Simulation summary

Crystal & Case & Method & Remark & E$_{a}$(molecular desorption, 250 °C) in the Arrhenius rate law [eV] & log10 of the molecular desorption rate constant in s⁻¹ at 150 °C & log10 of the molecular desorption rate constant in s⁻¹ at 250 °C & log10 of the molecular desorption rate constant in s⁻¹ at 350 °C & log10 of the molecular desorption rate constant in s⁻¹ at 450 °C \\
\hline
a-SiO$_{2}$ with a Si-CH$_{3}$ coverage of 4.1 nm⁻² & MoOCl4 adsorbed, in-plane cell area 1.45 nm² & transition-state theory on ωB97M-V//r2SCAN+rVV10 & not checked against measurements; one patch of a glass that a learned potential made; the slab may have a lower form & 0.55 & 10.2 & 11.5 & 12.4 & 12.9 \\